{"compound": "InP", "space_group": "F-43m", "system": "ordered alloy with Ge substituting for 1 of 8 In atoms, electrically neutral F-43m cell of In7GeP8, tensile test along [111], fully relaxed apart from the imposed strain", "method": "DFT-r2SCAN", "remark": "not checked against measurements; earlier instabilities weren't tested", "ideal tensile strength (ITS, first local maximum in true stress) [GPa]": 11.6, "engineering strain corresponding to the ideal tensile strength [%]": 17.5, "change in ideal tensile strength relative to the pure host [%]": -8.1}
{"compound": "Cu", "space_group": "Fm-3m", "system": "ordered alloy with Ru substituting for 1 of 16 Cu atoms, charge-neutral Cu15Ru supercell (Im-3m) under uniaxial tensile stress along [110]", "method": "RPBE", "remark": "not checked against measurements; earlier instabilities weren't tested", "ideal tensile strength (ITS, first local maximum in true stress) [GPa]": 4.45, "engineering strain corresponding to the ideal tensile strength [%]": 7.5}
{"compound": "Ge", "space_group": "Fd-3m", "system": "ordered alloy with S substituting for 1 of 16 Ge atoms, electrically neutral R3m cell of Ge15S, tensile test along [111], fully relaxed apart from the imposed strain", "method": "HSE06 on r2SCAN geometries", "remark": "not checked against measurements; a rough estimate, from a coarse k-mesh; earlier instabilities weren't tested", "tensile σ_ideal (estimated at r2SCAN ε_peak) [GPa]": 10.7}
{"compound": "AlFe", "space_group": "Pm-3m", "system": "tensile axis ∥ [111], all other σij = 0", "method": "RPBE", "remark": "the same calculation in r2SCAN missed its lab check; in r2SCAN an instability sets in before the peak", "ideal tensile strength (ITS, first local maximum in true stress) [GPa]": 26.1}
{"compound": "CaO", "space_group": "Fm-3m", "system": "tensile axis ∥ [100], all other σij = 0", "method": "DFT-PBEsol", "remark": "the same calculation in r2SCAN missed its lab check; in r2SCAN an instability sets in before the peak", "ideal tensile strength (ITS, first local maximum in true stress) [GPa]": 12.5}
{"compound": "TiO2", "space_group": "P42/mnm", "system": "rutile-type, [100] uniaxial tension, all other stress components relaxed", "method": "RPBE", "remark": "the same calculation in r2SCAN missed its lab check; in r2SCAN an instability sets in before the peak", "ideal tensile strength (ITS, first local maximum in true stress) [GPa]": 24.4}
{"compound": "SnO2", "space_group": "P42/mnm", "system": "rutile-type, [001] uniaxial tension, all other stress components relaxed", "method": "RPBE", "remark": "the same calculation in r2SCAN missed its lab check; in r2SCAN an instability sets in before the peak", "ideal tensile strength (ITS, first local maximum in true stress) [GPa]": 27.5}
{"compound": "LiF", "space_group": "Fm-3m", "system": "tensile axis ∥ [100], all other σij = 0", "method": "DFT-PBEsol", "remark": "the same calculation in r2SCAN missed its lab check; in r2SCAN an instability sets in before the peak", "ideal tensile strength (ITS, first local maximum in true stress) [GPa]": 6.47}
{"compound": "Mo", "space_group": "Im-3m", "system": "ordered alloy with Ti substituting for 1 of 16 Mo atoms, Mo15Ti (Pm-3m), neutral cell, [100] uniaxial tension with lateral and shear stresses relaxed", "method": "DFT-PBEsol", "remark": "not checked against measurements; earlier instabilities weren't tested", "ideal tensile strength (ITS, first local maximum in true stress) [GPa]": 30.3, "engineering strain corresponding to the ideal tensile strength [%]": 13.8}
{"compound": "GaAs", "space_group": "F-43m", "system": "ordered alloy with Mn substituting for 1 of 8 Ga atoms, electrically neutral F-43m cell of Ga7MnAs8, tensile test along [111], fully relaxed apart from the imposed strain", "method": "RPBE", "remark": "not checked against measurements; earlier instabilities weren't tested", "ideal tensile strength (ITS, first local maximum in true stress) [GPa]": 9.42, "engineering strain corresponding to the ideal tensile strength [%]": 15, "change in ideal tensile strength relative to the pure host [%]": -1.5}
{"compound": "Co", "space_group": "Fm-3m", "system": "in tension along [110], other stresses relaxed", "method": "DFT-PBEsol", "remark": "this method missed its lab check; in PBEsol an instability sets in before the peak", "ideal tensile strength (ITS, first local maximum in true stress) [GPa]": 13.9, "ideal strength to Young's modulus ratio": 0.042}
{"compound": "ZrO2", "space_group": "P21/c", "system": "baddeleyite, a < b < c, β = 99°, uniaxial tensile stress along [100]", "method": "RPBE", "remark": "the same calculation in r2SCAN missed its lab check; the functionals may not fail in the same way; the crystal gives way abruptly", "ideal tensile strength (ITS, first local maximum in true stress) [GPa]": 12.0}
{"compound": "perfect crystal of hcp Ru", "system": "pulled perpendicular to (10-13) at 0 K, transverse strains and shear held at zero, in the smallest cell, which rules out slip", "method": "DFT-r2SCAN", "remark": "not checked against measurements", "theoretical tensile strength from the maximum of the normal stress–strain curve [GPa]": 40.7}
{"compound": "Sn4Ni3", "space_group": "C2/m", "system": "Ni3Sn4 structure type (b < c < a, β = 105°), uniaxial-stress tensile loading along [100]", "method": "DFT-PBEsol", "remark": "the same calculation in r2SCAN missed its lab check", "ideal tensile strength (ITS, first local maximum in true stress) [GPa]": 12.1}
{"compound": "W", "space_group": "Im-3m", "system": "ordered alloy with Bi substituting for 1 of 16 W atoms, W15Bi (Pm-3m), neutral cell, [100] uniaxial tension with lateral and shear stresses relaxed", "method": "DFT-r2SCAN", "remark": "not checked against measurements; earlier instabilities weren't tested", "ideal tensile strength (ITS, first local maximum in true stress) [GPa]": 23.2, "engineering strain corresponding to the ideal tensile strength [%]": 15, "change in ideal tensile strength relative to the pure host [%]": -28.3}
{"compound": "RuO2", "space_group": "P42/mnm", "system": "rutile-type, [110] uniaxial tension, all other stress components relaxed", "method": "DFT-r2SCAN", "remark": "this method missed its lab check; run without spin, though a magnetic state lies lower at the highest stress; in r2SCAN an instability sets in before the peak; the crystal gives way abruptly", "ideal tensile strength (ITS, first local maximum in true stress) [GPa]": 28.4}
{"compound": "AlAs", "space_group": "F-43m", "system": "under a constant hydrostatic pressure of 8 GPa, in tension along [111], other stresses relaxed, stress and strain counted from the hydrostatic state", "method": "RPBE", "remark": "not checked against measurements", "ideal tensile strength (ITS, first local maximum in true stress) [GPa]": 21.5, "engineering strain corresponding to the ideal tensile strength [%]": 22.5}
{"compound": "SrF2", "space_group": "Fm-3m", "system": "cubic fluorite phase, [111] tensile loading, zero lateral and shear stresses", "method": "HSE06 on r2SCAN geometries", "remark": "the same calculation in r2SCAN missed its lab check", "tensile σ_ideal (estimated at r2SCAN ε_peak) [GPa]": 5.97}
{"compound": "GeTe", "space_group": "R3m", "system": "polar rhombohedral phase, uniaxial tensile stress along [2-1-10], lateral stresses relaxed", "method": "HSE06 on r2SCAN geometries", "remark": "the same calculation in r2SCAN missed its lab check; a rough estimate, from a coarse k-mesh; in r2SCAN an instability sets in before the peak", "tensile σ_ideal (estimated at r2SCAN ε_peak) [GPa]": 8.37}
{"compound": "HfB2", "space_group": "P6/mmm", "system": "AlB2-type, uniaxial tension along [2-1-10], other stress components relaxed", "method": "RPBE", "remark": "the same calculation in r2SCAN missed its lab check; in r2SCAN an instability sets in before the peak", "ideal tensile strength (ITS, first local maximum in true stress) [GPa]": 57.5}
{"compound": "GaN", "space_group": "F-43m", "system": "tensile axis ∥ [110], all other σij = 0", "method": "RPBE", "remark": "the same calculation in r2SCAN missed its lab check", "ideal tensile strength (ITS, first local maximum in true stress) [GPa]": 29.2}
{"compound": "VAl3", "space_group": "I4/mmm", "system": "D022 structure, in tension along [001], other stresses relaxed", "method": "DFT-r2SCAN", "remark": "this method missed its lab check; run without spin, though a magnetic state lies lower at the highest stress; in r2SCAN an instability sets in before the peak", "ideal tensile strength (ITS, first local maximum in true stress) [GPa]": 32.9, "ideal strength to Young's modulus ratio": 0.121}
{"compound": "NbSi2", "space_group": "P6222", "system": "C40, tension ∥ [0001], all other σij = 0", "method": "DFT-r2SCAN", "remark": "this method missed its lab check; in r2SCAN an instability sets in before the peak", "ideal tensile strength (ITS, first local maximum in true stress) [GPa]": 36.8, "ideal strength to Young's modulus ratio": 0.087}
{"compound": "GaSb", "space_group": "F-43m", "system": "in tension along [211], other stresses relaxed", "method": "HSE06 on r2SCAN geometries", "remark": "the same calculation in r2SCAN missed its lab check", "tensile σ_ideal (estimated at r2SCAN ε_peak) [GPa]": 10.2}
{"compound": "W5Si3", "space_group": "I4/mcm", "system": "W5Si3-type, uniaxial tension along [110], other stress components relaxed", "method": "DFT-PBEsol", "remark": "the same calculation in r2SCAN missed its lab check; in r2SCAN an instability sets in before the peak", "ideal tensile strength (ITS, first local maximum in true stress) [GPa]": 27.7}
{"compound": "InAs", "space_group": "F-43m", "system": "constant hydrostatic P = −2 GPa, tension ∥ [100], other σij relaxed, σ and ε referenced to the state under P alone", "method": "HSE06 on r2SCAN geometries", "remark": "not checked against measurements; a rough estimate, from a coarse k-mesh", "tensile σ_ideal (estimated at r2SCAN ε_peak) [GPa]": 14.6}